Calculated properties

transition-state theory on r2SCAN+rVV10 predicts that one Cl2 molecule in methylated silica glass (SiCOH) with three Si atoms per methyl group (simulation cell Si30C10O55H30) (at the bottleneck of one cell, in a ring of 13 Si and 13 O atoms, centered 1.66 Å from the nearest atom of the unperturbed glass, shortest contact Cl–H 2.61 Å) (remark: not checked against measurements; the glass is a bond-switching model; a lower path may be missing; uncertain by an order of magnitude or more; a real film may be far more permeable) has a log₁₀ gas permeability in mol·m/(m²·s·Pa), that cell, dilute limit, 200 °C of -23.0 and a log₁₀ gas permeability in mol·m/(m²·s·Pa), that cell, dilute limit, 400 °C of -20.7.